Calculated properties

* aluminum nitride: mBJ calculated minimum vertical band gap 5.209 eV; vs measured: band gap = 6.28 eV (hexagonal, 0 K)